Computed values

We ran r2SCAN on an O atom (bonded to 3 In at 2.06 to 2.18 Å) in reduced-density amorphous InGaZnO$_4$ (ρ = 4.75 g cm⁻³) (defect-free, melt-quenched sample 6) (remark: such values missed their lab check; a learned potential made the glass) and found that its ¹⁷O quadrupole coupling constant (C_Q) is 2.95 MHz and its quadrupolar asymmetry parameter η$_Q$ is 0.71.